At the r²SCAN+rVV10 level, the reaction Si-N + NH3 → Si-NH2 + H-N of one molecule with one Si-N bond in Si4O5N2 (amorphous) (at one 1.76 Å bond picked as typical, with the attacked Si bonded to 3 O and 1 N, and the leaving N to 3 Si at angles of 111° and 119° to the bond, before the molecule comes) (remark: a learned potential made the glass) shows a net Bader charge of the silicon atom under attack of 3.22 e and a Bader charge on the leaving N atom of -2.31 e.

According to transition-state theory on r²SCAN+rVV10, dichlorobis(cyclopentadienyl)hafnium adsorbed on a full inhibitor layer of butanethiol (bound by BuSH → C4H9* + S* + ½ H2; 2.7 per nm²) on clean W(110) (1.48 nm² cell, gas at 10 Pa) (remark: not checked against measurements; with estimated vibrations) has a log10 of the equilibrium fractional coverage by the intact molecule at 250 °C, ignoring reactions of -6.0.

At the r²SCAN+rVV10 level, a 4-atom W cluster on the bare, p(2×2)-reconstructed Si(100) surface with buckled dimers (lowest form found, unreacted with the surface) (remark: this method missed its lab check; an atom lies within the surface; a much lower form may have been missed; rests on an intact structure that is metastable against reacting with the surface; the flat form isn't level) shows an excess energy per atom relative to the bulk metal of 1.96 eV, a cohesive energy per atom of the adsorbed cluster, including its bonding to the surface, vs. free atoms (positive = bound) of 6.40 eV and an energy cost of dividing into two surface-bound clusters with 2 and 2 atoms of 1.53 eV.

At the PBE0-D3(BJ)//ωB97X-D3(BJ) level, the gas-phase dissociative ionization e⁻ + ZnHMe → ZnH + CH3⁺ + 2 e⁻ (remark: not checked against measurements) shows a thermodynamic threshold (T = 0 K) of 13.01 eV.

At the HSE06 on r²SCAN geometries level, an O atom (bonded to 1 In, 1 Ga and 1 Zn at 1.85 to 2.08 Å) (the lower in coupling of 2 such) in a-In–Ga–Zn–O with cation ratio In:Ga:Zn = 3:1:2 (defect-free, quenched sample 6) (remark: such values missed their lab check; a learned potential made the glass) shows a ¹⁷O quadrupolar coupling constant C_Q of 4.18 MHz.

According to binary-encounter-Bethe (BEB) theory on Hartree-Fock orbitals with an ωB97M-V threshold, gaseous IrCp(CO)(NH3) (name: ammine(carbonyl)(cyclopentadienyl)iridium) (remark: not checked against measurements; Hartree-Fock's electronic state may differ from DFT's) has a total electron-impact ionization cross section at 8 eV of 0.630 Å², a total electron-impact ionization cross section at 10 eV of 1.55 Å², a total electron-impact ionization cross section at 12 eV of 3.09 Å², a total electron-impact ionization cross section at 15 eV of 5.36 Å², a total electron-impact ionization cross section at 20 eV of 9.72 Å² and a total electron-impact ionization cross section at 30 eV of 16.6 Å².

According to r²SCAN+rVV10, one Cl2 molecule in borophosphosilicate glass with three B and two P to 14 Si (modelled as Si28B6P4O75) (at one cell's lowest site, centred 2.91 Å from the nearest atom of the undisturbed glass, closest contact Cl to O 2.66 Å, at rest) (remark: the glass is a bond-switching model) has a harmonic vibrational frequency of the guest's highest mode with the glass atoms frozen of 530 cm⁻¹, a 2nd largest harmonic wavenumber of the guest species with the host immobilized of 150 cm⁻¹, a 3rd highest harmonic frequency of the guest (host atoms fixed) of 130 cm⁻¹, a 4th highest harmonic vibrational wavenumber of the guest in the rigid glass of 90 cm⁻¹, a 5th highest harmonic vibrational wavenumber of the guest in the rigid glass of 80 cm⁻¹ and a 6th highest harmonic vibrational wavenumber of the guest in the rigid glass of 50 cm⁻¹.

At the optB88-vdW//rev-vdW-DF2 level, adsorbed CHOH on Sc–Si-terminated ScSi(010) (lattice constants ordered c < a < b) (remark: the same calculation in rev-vdW-DF2 missed its lab check) shows a formation energy (gas-phase references: CH4, H2O, H2) of 1.56 eV.